DFT results

Zr5N2 in P-1, hafnium-on-zirconium substitution (Hf_Zr) (site 2 of 3), 1 in every 20 substituted by r²SCAN => energy of substitution 0.01 eV
Cd3Hg2S2Te3 in Cm, (010) face, 6.6-Å-thick slab by MS1 => electron affinity (EA) 3.99 eV
CdHgZn2Sn4Sb8 in C2 by r²SCAN => ΔHf -0.04 eV per atom
Nb2WSi3C6 in P3m1, germanium-on-carbon substitution (Ge_C) (site 1 of 6), 1 in every 24 substituted by r2SCAN+SOC (remark: doubtful: it includes the strain energy of another functional's geometry) => energy of substitution 3.39 eV
CdHg6SeTe2S4 in Cm by PET-OMat-S+D3(BJ) (machine-learned potential) => average volume per atom 28.7 A^3/atom
In4AsSb3 in I-42m, neutral indium-on-arsenic antisite (In_As), 32 atoms per supercell, pure elements as reference by GGA-PBEsol (remark: doubtful: the k-mesh, or the interpolation on it, may be too coarse) => ΔEf 1.17 eV
Y2Ni4ZnAs3 in C222, copper-on-nickel substitution (Cu_Ni) (site 2 of 3), 1 in every 12 substituted by GGA-PBEsol => energy of substitution 0.46 eV
Cs6Li9S2Br13 in P1, pair in the far arrangement by HSE06 (remark: doubtful: the cells may differ in a second way, such as a distortion that only some of them made, so their differences needn't come from the stated change) => energy of the pair relative to the two isolated defects 0.055 eV
BaZnIn3 in I4mm by PET-OMat-S (machine-learned potential) => average volume per atom 28.4 A^3/atom
Ba2MgBiO6 in Fm-3m by optB88-vdW => D(E) averaged from about 0.4 eV below to about 0.4 eV above EF 0.745 states/eV per atom
Ti2Ag in I4/mmm, (101) face, 5.6-Å-thick slab by EAM (force field) => specific surface energy 1.36 J m-2
zirconium pyrophosphate in Pnnm, (001) face, 8.2-Å-thick slab by LDA => electron affinity (EA) 5.80 eV
ZrTiFe2 in P4/mmm, Nb substituting for Ti, 1 in 8 by r²SCAN => energy of substitution 0.76 eV
MgPtSi in Pnma, tin-on-silicon substitution (Sn_Si), 1 in every 16 substituted by r²SCAN => a-axis lattice constant 6.567 angstrom, b-axis length 4.122 angstrom, cell parameter along the c axis 7.215 angstrom, average of the 4 shortest interatomic distances from the doping site 2.692 angstrom, relative change in volume per atom 1.689 %
La2PbSnO6 in R3, neutral Sn vacancy, 40-atom cell, from the pure elements by LDA (remark: doubtful: it includes the strain energy of another functional's geometry) => ΔEf 5.38 eV
Al3In2GaN2As4 in Cm by vdW-DF (remark: doubtful: it includes the strain energy of another functional's geometry) => ΔHf -0.21 eV per atom